Calculated properties

Q: What does PBEsol give for a neutral sulfur interstitial (S_i) in Ba3Nb2S7 (space group I4/mmm) (24-atom simulation cell)?
A: The density of states N(E) averaged over approximately E_F ± 0.4 eV is 0.266 states/eV per atom.

Q: What does HISS give for pyrochlore La2Ir2O7?
A: The density of states N(E) averaged over approximately E_F ± 0.4 eV is 0.213 states/eV per atom.

Q: What does r²SCAN give for La4Te2SeS (space group P2/m)?
A: The incompressibility is 65 GPa.

Q: What does LDA give for a neutral interstitial hydrogen atom (H_i) in ordered Ga0.875Al0.125P (space group Pm) (32-atom simulation cell) (remark: doubtful)?
A: The total spin magnetic moment of the cell is 0.353 μ_B and the max. atomic spin moment m_s is 0.100 μ_B.